Calculated properties

| crystal | symmetry | method | result |
|---|---|---|---|
| tetragonal ScMg4S5 | I4/mmm, No. 139 | DFT (r2SCAN) | reflectivity at 450 nm 16 %; reflectivity at 550 nm 12 %; reflectivity at 633 nm 11 %; reflectivity at 650 nm 11 % |
| Cs2NaTbF6 | Fm-3m | DFT (r2SCAN) | V/N 18.5 Å^3/atom |